We ran PBE on LiMnPO4 (space group R-3) (remark: not the ground state) and found that its formation enthalpy is -2.08 eV/atom.
We ran PET-OMat-S (machine-learned potential) on In5AlAs6 (space group Cm) (-3% axial strain in the [100] direction) and found that its volume is 28.1 A^3/atom.
We ran MACE-MPA-0 (machine-learned potential) on Sr2NbSnO6 (space group I4/m) and found that its volume is 13.8 A^3/atom.
When SbNbP2I2 (space group P-6m2) is calculated with LDA, the volume is 23.3 A^3/atom.
When Sr2BiTaO6 (space group Amm2) is calculated with r2SCAN, the volume is 23.1 A^3/atom.
When YScBN3 (space group Imm2) is calculated with PBEsol, the formation enthalpy is -0.94 eV/atom.
When ordered Sn0.375Ge0.375Si0.25 (space group P3m1) is calculated with PET-OMAD-S (machine-learned potential), the volume is 26.2 A^3/atom.
We ran PBEsol on NaCuS (space group P4/nmm) and found that its Debye temperature ΘD from the average sound velocity is 350.3 K.
We ran PBEsol on ordered Ga0.75Al0.25Sb (space group Pmm2) (+0.75% axial strain in the [010] direction) (remark: doubtful: the gap is so narrow that the bands may be inverted) and found that its harmonic mean of the directional hole effective masses is 0.062 m_0.
We ran PBE on β1-Cu3Al and found that its average DOS within approximately ±0.2 eV of the Fermi level is 0.264 states/eV per atom and its average electron speed at the Fermi level is 11.71 10⁵ m/s.
When Ba2Sr2V3O10 (space group Fmm2) is calculated with PBE+U, the calculated lowest unoccupied minus highest occupied band energy on the Brillouin-zone sampling grid (can exceed the band gap, 0 if smaller than 0.1 eV) is 0.36 eV.
We ran PET-OMat-S (machine-learned potential) on Mg2SnGeO6 (space group Cm) (-1.5% biaxial strain in the (100) plane, other dimensions held) and found that its strain energy is 4.797 meV per atom and its average in-plane stress (tensile positive) is -4.332 GPa.